La5Cu3GaSi4BrF (R3m) | r2SCAN+rVV10, for its lowest face | γs 0.35 J/m^2 | electron work function 3.11 eV